DFT results

r²SCAN+rVV10 predicts that Li7F [R-3m] has a root-mean-square Fermi velocity of 7.78 10⁵ m/s, a lowest plasma frequency of any direction of 0.24 eV, a highest plasma frequency of any direction of 6.65 eV and a difference between the highest and the lowest plasma frequency of 6.41 eV.